Calculated properties

The band of the O-H stretch of weakly hydrogen-bonded OH bonded to Si (one mode per cell) at the reacting site after the step O-H* + SiH2I2 → O-SiH2I* + HI on (101) surface of α-cristobalite SiO2 with 4.9 Q³ silanols/nm² (1.6 nm² cell) was studied in PBEsol (remark: such values missed their lab check in r2SCAN+rVV10; the product may have lower forms), where its vibrational frequency in the harmonic approximation equals 3508 cm⁻¹.